Calculated properties

Within transition-state theory on HSE06-D3(BJ)//r2SCAN+rVV10 with a ωB97M-V cluster correction, the reaction (O)2Sn(NMe2)2* + H2O → (O)2Sn(NMe2)(OH)* + HNMe2 (co-reactant's ligand exchange; following O-H* + Sn(NMe2)4 → O-Sn(NMe2)3* + HNMe2 and then O-H* + O-Sn(NMe2)3* → (O)2Sn(NMe2)2* + HNMe2; the grafted Sn is bonded to two O of the surface) on OH-terminated amorphous SiO2 (4.1 OH nm⁻²) (periodic cell with a 1.45 nm² cross section) (remark: r2SCAN+rVV10 missed its lab check on barriers; one patch of a glass that a learned potential made; the products lie above the transition state) is found to have a log10 of the rate constant (s⁻¹) for reaction from the adsorbed state at 300 °C of 8.1 and a log10 of the rate constant (s⁻¹) for reaction from the adsorbed state at 400 °C of 8.8.